Computed values

1. Ru(MeCp)2/O₃ thermal ALD of Ru on Ru(0001), doses: 10 Pa for 2 s then 100 Pa for 10 s, with 5 s purges: a mean-field microkinetic model on RPBE//rev-vdW-DF2 (worse than guessing on published processes) (remark: this model missed its lab check; the model has no sink for the precursor's carbon, so any that stays limits growth; etching; that may be false, as this functional puts deposition too far uphill; etching may be this functional's error) net Ru growth per cycle (400 °C) -1.1 atoms/nm²
2. thermal ALD of RuSi on Ru/Si-terminated CsCl-type RuSi(110) from Ru(C6H6)(chd), then SiCl4, then H2, doses: 10 Pa for 2 s then 100 Pa for 10 s then 100 Pa for 10 s, with 5 s purges, chd: 1,3-cyclohexadiene: a mean-field microkinetic model on rev-vdW-DF2 (worse than guessing on published processes) (remark: this model missed its lab check; growth from the precursor alone may be false; the model has no sink for the precursor's carbon, so any that stays limits growth; some by-products' volatility is assumed; no growth of RuSi; that may be false, as this functional puts deposition too far uphill; not yet steady) net Ru growth per cycle (100 °C) 0.00 atoms/nm², net Si growth per cycle (100 °C) 0.00 atoms/nm²